First-principles data

AgBi2HgSr2 (#156), periodic 2/2 multilayer by DFT-PBEsol → density ρ 8.217 g/cm^3, nearest-neighbor distance averaged over all atoms 3.056 Å, a 4.877 Å, c-axis length 17.70 Å, mean bond length at the Ag site for 3-fold coordination 2.831 Å, mean bond length at the Hg site for 3-fold coordination 3.019 Å
MnNbCo4 (Pmma), 2 + 2 superlattice by DFT-PBEsol → ΔEf 0.0 eV per atom